Calculated properties

ordered Ga0.5Al1.5Te3 (space group P1), bromine substituting for tellurium (Br_Te) by the study of a defect in HSE06 (with r2SCAN+rVV10's lattice and size correction) → HSE06 depth of the Br donor level below the CBM 0.76 eV, HSE06 defect acceptor level above the VBM 0.91 eV, HSE06 depth of the defect's deepest level from the nearer band edge 0.76 eV
corundum-type Mg4Ta2O9 (space group P-3c1), Br on O's site by the study of a defect in HSE06 (with r2SCAN's lattice and size correction) → HSE06 depth of the Br donor level below the CBM 1.01 eV, HSE06 defect acceptor level above the VBM 5.31 eV, HSE06 depth of the defect's deepest level from the nearer band edge 1.01 eV